DFT results

| Formula | Case | Functional | Remark | Oxygen-17 quadrupolar coupling C_Q [MHz] |
|---|---|---|---|---|
| amorphous oxide of In and Ga in the atomic ratio 3:1 | O atom (bonded to 4 In at 2.09 to 2.64 Å), undefected host, quenched structure no. 7 | LAK on r²SCAN geometries | such values missed their lab check; a learned potential made the glass | 2.95 |